Computed values

Compound	Method	Minimum Ru(ads)-Ru(surf) bond distance [Å]	Shortest C–Ru bond length between adsorbate and surface [Å]	Shortest Cl–Ru bond length between adsorbate and surface [Å]	max. Ru-C bond length (adsorbate) [Å]	Ru-O bond length of the adsorbed species [Å]	max. C-O bond length (adsorbate) [Å]
Ru(CH$_{3}$)Cl(CO)$_{3}$/Ru(0001) adsorption system	rev-vdW-DF2	2.63	2.06	2.41	2.14	2.26	1.24